First-principles data

monoclinic ZrO2 [P21/c, #14], N_O–Hf_Zr, charge 0, spin 1/2, on the O site with 3 Zr at a mean 2.09 Å, about C1 symmetry, nucleus: Zr with 6 O at 2.04 to 2.27 Å and 1 N at 2.20 Å, 2.2 Å from the atom with the most spin by r2SCAN on HSE06 geometries (remark: this charge is never the stable one) -> quadrupole coupling eQVzz/h of ⁹¹Zr -28.4 MHz, net spin on the atom (in its Voronoi cell) -0.009 electrons
bulk-phase Ni [Fm-3m], etch reaction Ni(s) + HCOOH(g) → Ni(HCOO)(g) + 0.5 H2(g) by r2SCAN+rVV10 -> overall reaction energy per atom removed 3.34 eV
(100) surface of Si0.5Ge0.5, reconstructed p(2×2) with buckled dimers and initially bare, after adsorbing 6.5 Cl per square nanometre, reaction 1/2 Cl2(g) → Cl(surface), cell area 1.23 nm² by rev-vdW-DF2//r2SCAN+rVV10 (remark: r2SCAN+rVV10 missed its lab check on metals; one random arrangement of the alloy) -> mean reaction energy (from zero up to this coverage) -2.25 eV, mean reaction energy (from 4.9 per nm² up to this coverage) -2.16 eV
Ta(CH3O)(NH2)* → Ta(CH3OH)(NH)* on the N-terminated ε-TaN(10-11) surface by rev-vdW-DF2 -> N-H distance in the transition state (breaking bond) 1.51 Å, O-H distance in the transition state (forming bond) 1.11 Å, magnitude of the transition state's imaginary frequency (rigid slab) 672 cm-1, net Bader charge on the adsorbate in the transition state 0.50 e, zero-point correction to the forward barrier -0.13 eV
gaseous GeMe3(StBu), name: (tert-butanethiolato)trimethylgermane by G0W0@ωB97X-D3(BJ)//ωB97X-D3(BJ) -> binding energy of occupied level 7 (counted from the highest, with levels of like energy grouped) 13.2 eV, binding energy of occupied level 8 (counted from the highest, with levels of like energy grouped) 13.8 eV, binding energy of occupied level 9 (counted from the highest, with levels of like energy grouped) 14.2 eV, binding energy of occupied level 10 (counted from the highest, with levels of like energy grouped) 14.4 eV, binding energy of occupied level 11 (counted from the highest, with levels of like energy grouped) 15.2 eV, binding energy of occupied level 12 (counted from the highest, with levels of like energy grouped) 15.2 eV
AlSb (F-43m) with Te on 6.25% of the Sb sites (1.1×10²¹ cm⁻³), periodic array of neutral dopants, at the undoped r2SCAN+rVV10 lattice, no spin-orbit coupling by r2SCAN (remark: not checked against measurements; the sampled k-points may miss some valleys) -> Fermi level above the conduction band edge (undoped host with as many electrons in jellium) 0.276 eV
polar orthorhombic (Pca21) HfO2 with Ca on 6.25% of the cation sites and Nb on 12.5% of the cation sites, stress-free, one quasi-random Hf26Nb4Ca2O64 cell, uniform polarization reversal with the polar and spacer layers swapping roles by LDA (remark: the same calculation in r2SCAN+rVV10 missed its lab check; another path to the same state is lower; real films switch at far lower fields) -> intrinsic coercive field from the path's steepest slope (forward) 13.6 MV/cm, intrinsic coercive field from the path's steepest slope (backward) 15.4 MV/cm
amorphous 1:3:2 indium-gallium-zinc oxide, O atom (of those within 4 Å) whose 1s level changes most at interstitial H (charge -1) by r2SCAN (remark: such values missed their lab check; a learned potential made the glass; some sites aren't minima in HSE06; some sites include a lasting rearrangement of the glass; most sites probably have a lower form) -> size of the quadrupole coupling C_Q of ¹⁷O (mean over 31 sites) 3.90 MHz, size of the quadrupole coupling C_Q of ¹⁷O (lowest of 31 sites) 1.47 MHz, size of the quadrupole coupling C_Q of ¹⁷O (highest of 31 sites) 6.44 MHz, scatter (1σ) of the size of the quadrupole coupling C_Q of ¹⁷O (over 31 sites) 1.37 MHz, size of the quadrupole coupling C_Q of ¹⁷O (mean over the 8 sites where it's bonded to 2 Ga and 1 Zn) 5.29 MHz, size of the quadrupole coupling C_Q of ¹⁷O (mean over the 3 sites where it's bonded to 2 Ga and 2 Zn) 2.85 MHz
zinc-blende GaAs, O_As–Be_Ga, charge -1, spin 1/2, about Cs symmetry, nucleus: Ga with 3 As at 2.46 Å, with the most spin by HSE06 (remark: this charge is never the stable one; the isotropic part lacks core polarization) -> isotropic ⁶⁹Ga hyperfine coupling a 1840 MHz, axial ⁶⁹Ga hyperfine coupling b (A∥ = a + 2b) 78.8 MHz
clean GaN(10-10) surface, C atom (in C5H7O2; bonded to 3 H and C; one of 2 alike) of reacted acetylacetone (enol) (split into C5H7O2 (on Ga) and H (on N)), adsorbate coverage of 1.01 per nm² by PBEsol ΔSCF on r2SCAN+rVV10 geometries (remark: not checked against measurements; other products may be lower) -> core-level C 1s binding-energy shift (relative to C bonded to 3 H and C in gaseous Hacac, a mean over 2 such atoms) -1.07 eV
o-HfO2 [Pca21, #29], Si_Hf–La_Hf, charge 0, spin 1/2, about C1 symmetry, nucleus: Hf with 7 O at 2.06 to 2.20 Å, 2.14 Å from the atom with the most spin by r2SCAN on HSE06 geometries (remark: a lower, rearranged state exists; the electron may be partly the host's own) -> net spin on the atom (in its Voronoi cell) -0.009 electrons
amorphous 1:3:6 indium-gallium-zinc oxide, O atom (neighbours Ga at 1.86 Å (which has 4 O), Ga at 1.90 Å (4 O), Zn at 2.05 Å (4 O), Zn at 2.10 Å (4 O)), undefected host, quenched structure no. 8, broadening width 1 eV, energies corrected to reproduce the experimental peak in ZnO by r2SCAN with a full core hole (remark: not checked against measurements; a learned potential made the glass) -> peak cross-section of the O K-edge absorption (1st of 2 peaks) 1.39 Mb, peak cross-section of the O K-edge absorption (2nd of 2 peaks) 1.38 Mb
breaking of the Al–N bond in the AlN model compound Al(OH)2(H2O)-NHAl(OH)2(H2O) by ethanoic acid under aqueous conditions, plus 3 explicit H2O, etchant conc. 1 M, route beginning with attachment of the incoming group to the metal by ωB97M-V/C-PCM//B3LYP-D4 (remark: this method missed its lab check; includes the metal's uptake of water; the metal may hold too few waters; forms with a further bridge, which can be much lower, were left out) -> Gibbs energy of the reactant complex relative to the separated reactants (25 °C) -22.3 kJ/mol, Gibbs energy of the first transition state relative to the separated reactants (Al-O forms and H transfer, 25 °C) -8.3 kJ/mol, Gibbs energy of the intermediate relative to the separated reactants (with the bond whole and a new group other than water on the metal, 25 °C) -37.5 kJ/mol, Gibbs energy of the product complex relative to the separated reactants (25 °C) -80.4 kJ/mol
iodine adatom on a free-standing trigonal-prismatic (2H) MoTe2 monolayer by rev-vdW-DF2 (remark: not checked against measurements) -> formation energy when neutral (from solid I) 0.54 eV
rhombohedral Sb2Te3 [R-3m], Ni on Sb's site by DD-RSH-CAM (remark: a further charge may be stable; this method missed its lab check) -> highest stable charge 0.00 e, lowest stable charge -1 e
HfZrO4 [Pc, #7], Si_Hf–Si_Hf, polar orthorhombic phase, Hf and Zr in alternate (001) planes, charge -1, spin 1/2, about C1 symmetry, nucleus: Zr with 8 O at 2.15 to 2.62 Å, with the most spin by r2SCAN on HSE06 geometries (remark: not checked against measurements; this charge is never the stable one) -> quadrupole coupling eQVzz/h of ⁹¹Zr 47.4 MHz
amorphous In-Zn oxide (In:Zn = 1:5), 60 Zn atoms, defect-free, quenched sample 4 by r2SCAN with semicore states (remark: such values missed their lab check; a learned potential made the glass) -> mean size of the quadrupole coupling C_Q of ⁶⁷Zn (over all) 20.8 MHz, mean size of the quadrupole coupling C_Q of ⁶⁷Zn (over the 50 bonded to 4 O) 21.3 MHz, mean size of the quadrupole coupling C_Q of ⁶⁷Zn (over the 9 bonded to 5 O) 14.3 MHz
a shorted capacitor of polar (Pca21) Hf0.5Zr0.5O2 (001) between Ti-ended TiN(111) electrodes, 8 cation planes thick, ordered alloy, rock-salt TiN strained to fit the film, abrupt single-domain model, polarization counted from cubic fluorite, polarized from bottom to top, with one O vacancy between cation planes 5 and 6 from the bottom, on a site that is threefold in the bulk, one per 79 Å², neutral cell by PBEsol on r2SCAN+rVV10 geometries (remark: not checked against measurements; the film became distorted at an interface) -> vacancy formation energy (relative to O2 at 0 K, uncorrected) 6.24 eV
Ti3SiC2 [P63/mmc, #194], vacancy-assisted Os migration, substitutional on the Si site, paired with V_Si by optB86b-vdW on r2SCAN geometries (remark: the same calculation in r2SCAN missed its lab check; diffusion in real samples may be far faster) -> activation energy of diffusion with equilibrium vacancies (against bulk Si) 3.00 eV
a-ZrO2-coated a-Al2O3, O atom (bonded to 3 Al at 1.74 to 1.85 Å; 2.4 Å from the defect's centre; 3.0 Å into the amorphous Al2O3 from the interface) at an O vacancy (charge 0; 2.0 Å into the amorphous Al2O3 from the interface) in a stack by r2SCAN ΔSCF on HSE06 geometries (remark: atoms' shifts narrowly missed their lab check; one small model of the interface) -> core-level O 1s binding-energy shift (relative to the same atom without the defect) 0.27 eV
α-cristobalite SiO2(101) with 4.9 NH2 per nm², O atom (in O2; bonded to O; accepting an H bond from N) of reacted O3 (split into H2NO (with NH2 from the slab, with no bond to the surface) and O2 (on Si)), coverage 0.61 per nm² by r2SCAN ΔSCF on r2SCAN+rVV10 geometries (remark: its lab check passed, but had no case like this; one of several forms of this termination; the surface is metastable, as it has a lower form; other products may be lower) -> initial-state part of the O 1s shift (relative to the substrate's own line) 1.72 eV
hydroxylated wurtzite ZnO(0001) surface with 5.6 OH per nm² in bridge sites, C atom (in C4H10Al; bonded to 3 H and C; 4.0 Å above the adsorbate-free surface's top heavy atom) of reacted AlEt3 (split into C4H10Al (on O) and C2H5 (on Zn)), adsorbate coverage of 0.92 per nm² by r2SCAN ΔSCF on r2SCAN+rVV10 geometries (remark: its lab check passed, but had no case like this; the slab has an unscreened polarization field; the slab's own field lowers the top's lines by roughly 0.2 eV against the substrate's; other products may be lower) -> core-level C 1s binding energy (from the vacuum level of the adsorbate-free surface, calibrated to one measured line) 287.94 eV
α-Al2O3 [R-3c], Si on Al's site next to Zr on Al's site, charge -2 by r2SCAN (remark: such values missed their lab check) -> initial-state O 1s binding-energy shift from the perfect crystal (mean over 3 atoms 2.0 Å from the defect's centre) -1.42 eV, initial-state O 1s binding-energy shift from the perfect crystal (mean over 3 atoms 2.5 Å from the defect's centre) -0.73 eV, initial-state O 1s binding-energy shift from the perfect crystal (mean over 3 atoms 3.3 Å from the defect's centre) -1.05 eV, initial-state O 1s binding-energy shift from the perfect crystal (one atom 4.2 Å from the defect's centre) -0.34 eV, initial-state O 1s binding-energy shift from the perfect crystal (mean over 3 atoms 6.1 Å from the defect's centre) -1.30 eV
non-polar orthorhombic (Pbcn) HfO2 with C on 1.56% of the anion sites and compensating vacancies on 1.56% of the O sites, no applied stress or strain, modeled with a Hf32CO62 cell by r2SCAN+rVV10 -> volume per cation site 35.96 Å³
(2×1)-reconstructed Ge(100) surface with one Ge–OH and one Ge–H per dimer, all Ge–OH on the same side of the row, surface O atom (bonded to Ge, and to Ga of the adsorbate; level with the adsorbate-free surface's top heavy atom) beside the adsorbed product of the step O-H* + GaMe3 → O-GaMe2* + CH4, adsorbate coverage of 0.78 per nm² by r2SCAN ΔSCF on r2SCAN+rVV10 geometries (remark: its lab check passed, but had no case like this; the product may have lower forms) -> core-level O 1s binding energy (from the vacuum level of the adsorbate-free surface, calibrated to one measured line) 534.25 eV
amorphous Ga-Zn oxide (Ga:Zn = 5:1), O atom (bonded to 2 Ga and 1 Zn; 2.77 Å from the defect) at interstitial H (charge -1; as H on metal; nearest metals Zn at 1.7 Å, Ga at 1.7 Å, Zn at 2.5 Å, Ga at 2.9 Å and Ga at 3.1 Å) by HSE06 on r2SCAN geometries (remark: such values missed their lab check; a learned potential made the glass; usually not the lowest form at this charge) -> quadrupole coupling C_Q of ¹⁷O 5.27 MHz
amorphous In-Ga-Zn oxide (In:Ga:Zn = 5:1:6), In atom (neighbours O at 2.06, 2.07, 2.11, 2.16 and 2.33 Å; nearest metal In at 3.02 Å; 4.61 Å from the defect) at an O vacancy holding one H (charge 0; as H on metal; the missing O was bonded to 1 In, 1 Ga and 1 Zn; nearest metals Zn at 1.7 Å, Ga at 1.8 Å, In at 2.3 Å, Zn at 3.4 Å and Zn at 3.5 Å) by HSE06 on r2SCAN geometries (remark: not checked against measurements; a learned potential made the glass; it may ionize in a larger cell; this method's Ga and In couplings were 30 to 70% too small in two measured radicals; the isotropic part lacks core polarization; this form is never the stable one in HSE06) -> isotropic ¹¹⁵In hyperfine coupling 54.5 MHz, principal ¹¹⁵In hyperfine value (smallest in size) 53.7 MHz, principal ¹¹⁵In hyperfine value (middle in size) 54.2 MHz, principal ¹¹⁵In hyperfine value (largest in size) 55.7 MHz
HfSiO4 [I41/amd, #141], P_Si–B_Si, charge +1, spin 1/2, about Cs symmetry, nucleus: P with 4 O at 1.54 Å, part of the defect, 5.03 Å from the atom with the most spin by HSE06 (remark: the isotropic part lacks core polarization) -> principal ³¹P hyperfine value (smallest in size) -0.27 MHz, principal ³¹P hyperfine value (middle in size) -0.34 MHz, principal ³¹P hyperfine value (largest in size) 0.45 MHz
amorphous indium-gallium oxide (1:5 In:Ga), O atom (bonded to 1 In and 2 Ga at 1.84 to 2.07 Å), pristine structure from quench run 7 by r2SCAN with semicore states (remark: such values missed their lab check; a learned potential made the glass) -> quadrupole coupling C_Q of ¹⁷O 4.71 MHz
N-covered Mo(211) at a coverage of 2.1 N atoms/nm², starting from the clean surface, reaction 1/2 N2(g) → N(surface), cell area 0.97 nm² by RPBE//r2SCAN+rVV10 (remark: r2SCAN+rVV10 missed its lab check; its electronic state is in doubt; r2SCAN+rVV10's magnetism here may be an artefact) -> mean reaction energy (from zero up to this coverage) -1.10 eV, mean reaction energy (from 1.0 per nm² up to this coverage) -1.18 eV
SiC [F-43m, #216], Si-site Cr at the Si core of the 90° Lomer dislocation, Burgers vector 1/2⟨110⟩, line along ⟨110⟩, glide plane (001), core structure: 5/7 ring, one defect per 12.3 Å of line by r2SCAN (remark: the crystal between the cell's cores is strongly sheared) -> distance from Cr to its nearest atom (in the bulk, charge 0) 1.95 Å, Löwdin charge of Cr (in the bulk, charge 0) 1.10 e, Hirshfeld moment of Cr (in the bulk, charge 0) 1.93 μB, relaxation volume (in the bulk, charge 0) 2.9 Å³
H* on Ir(111) with 5.8 pre-adsorbed N* per nm², A = 1.03 nm² by r2SCAN+rVV10//rev-vdW-DF2 (remark: the same calculation in rev-vdW-DF2 missed its lab check on clean surfaces) -> formation energy (against H2(g)) -0.59 eV, change in adsorption energy from the clean surface (positive if weaker) 0.03 eV